First-principles data

magnesium(0001) [P63/mmc] on copper scandium oxide (11-20) [P63/mmc], lattice match 3 | r2SCAN+rVV10 | shortest distance across 2.07 Å | interface dipole 1.44 eV
P6/mmm YB2(10-11) on P21212 As2SO6(001) | r2SCAN+rVV10 | shortest distance across 2.12 Å | interface dipole -1.86 eV
Fm-3m Cu(110) on P-3m1 CaO2H2(0001) | r2SCAN+rVV10 | shortest distance across 2.10 Å | interface dipole 2.46 eV
gold(100) [Fm-3m] on Cu2ZnSiTe4(001) [I-42m] | r2SCAN+rVV10 | shortest distance across 2.63 Å | interface dipole 0.720 eV
tungsten monoboride (001) [I41/amd] on strontium zirconate (100) [Pm-3m] | r2SCAN+rVV10 | shortest distance across 2.10 Å | interface dipole 1.44 eV
TiGa3(112) [I4/mmm] on rubidium sulfide (110) [Fm-3m] | r2SCAN+rVV10 | shortest distance across 2.45 Å | interface dipole 2.65 eV
niobium diarsenide (20-1) [C2/m] on cadmium telluride (110) [F-43m] | r2SCAN+rVV10 | shortest distance across 2.62 Å | interface dipole 0.732 eV
gold(110) [Fm-3m] on Ca3AsN(100) [Pnma] | r2SCAN+rVV10 | shortest distance across 2.12 Å | interface dipole 3.14 eV
copper dialuminide (101) [I4/mcm] on rubidium auride (110) [Pm-3m] | r2SCAN+rVV10 | shortest distance across 2.52 Å | interface dipole 2.22 eV
titanium ditelluride (0001) [P-3m1] on Ga2AsP(100) [P-4m2] [zincblende (110)] | r2SCAN+rVV10 | shortest distance across 3.25 Å | interface dipole 0.0380 eV
Im-3m Nb(110) on Cmc21 Cs2S3(110) | r2SCAN+rVV10 | shortest distance across 2.44 Å | interface dipole 1.45 eV
Fm-3m Ag(100) on P-3m1 La2O2S(0001) | r2SCAN+rVV10 | shortest distance across 2.38 Å | interface dipole 1.02 eV
magnesium(0001) [P63/mmc] on strontium zirconate (001) [Pnma] | r2SCAN+rVV10 | shortest distance across 1.97 Å | interface dipole 1.59 eV
platinum(111) [Fm-3m] on zirconia(111) [Fm-3m] | r2SCAN+rVV10 | shortest distance across 2.15 Å | interface dipole 0.548 eV
hafnium tritelluride (001) [P21/m] on zinc monoantimonide (001) [Pbca] | r2SCAN+rVV10 | shortest distance across 2.72 Å | interface dipole 0.139 eV
BaPd(010) [Cmcm] on carbon(110) [Fd-3m] | r2SCAN+rVV10 | shortest distance across 2.72 Å
C2/m CuAl(001) on I-42d CuAlTe2(110), fit 2 | r2SCAN+rVV10 | shortest distance across 2.49 Å | interface dipole 0.0420 eV
tungsten carbide (10-10) [P-6m2] on indium arsenide (110) [F-43m] | r2SCAN+rVV10 | shortest distance across 1.98 Å | interface dipole 1.03 eV
Ti3InN(111) [Pm-3m] on tungsten diselenide (0001) [P63/mmc] | r2SCAN+rVV10 | shortest distance across 2.60 Å | interface dipole 0.341 eV
magnesium(10-10) [P63/mmc] on sodium hydride (100) [Fm-3m] | r2SCAN+rVV10 | shortest distance across 2.07 Å | interface dipole 1.87 eV
argon(111) [Fm-3m] on SiC2N4(111) [Pn-3m] | r2SCAN+rVV10 | shortest distance across 3.29 Å | interface dipole -0.178 eV
P6/mmm CoSn(10-10) on P-3m1 Ge2As2Te5(0001) | r2SCAN+rVV10 | shortest distance across 2.41 Å | interface dipole -0.00872 eV
titanium trialuminide (112) [I4/mmm] on lithium niobate (11-20) [R3c] | r2SCAN+rVV10 | shortest distance across 1.80 Å | interface dipole -0.206 eV
Fm-3m NdSe(100) on I-42d CdSiAs2(110), fit 2 | r2SCAN+rVV10 | shortest distance across 2.91 Å | interface dipole -1.74 eV